Calculated properties

When a substitutional Ti impurity at the Hf site in Hf2FeIr (space group Fm-3m) (1 in every 16 substituted) is calculated with BEEF-vdW (remark: doubtful: it includes the strain energy of another functional's geometry), the substitution energy is 0.21 eV.

We ran PBEsol on a neutral Ni-site vacancy in NiSn2 (space group Fm-3m) (24-atom supercell) (remark: doubtful) and found that its density of states within about 0.4 eV of the Fermi level is 0.390 states/eV per atom.

When the (010) surface plane of Hg3S2Se (space group Cmc21) (7.3 Å thick film) is calculated with HSE06, the ionization energy is 6.04 eV.

We ran HSE06 on the (110) surface of Nb2Rh3Zn (space group P4/mmm) (6.1 Å film) and found that its work function is 4.53 eV.

We ran optB88-vdW on the (100) surface of CaIrCoSi2 (space group I-4m2) (7.9 Å film) and found that its density of states within about 0.2 eV of the Fermi level is 0.501 states/eV per atom.

When Sc2ZrO (space group P63/mmc) is calculated with PBEsol, the lowest optical phonon at the zone centre (negative if imaginary) is 45.36 cm⁻¹.

We ran r2SCAN+D3(BJ) on a neutral Te-site vacancy (site 1 of 5) in Pt5S2Se3Te5 (space group P3m1) (60-atom supercell) and found that its density of states within about 0.4 eV of the Fermi level is 0.284 states/eV per atom.

When a neutral Br-site vacancy (site 2 of 2) in Na2AgSbBr6 (space group R3) (30-atom cell, chemical potentials of the pure elements) is calculated with PBEsol, the defect formation energy is 2.45 eV.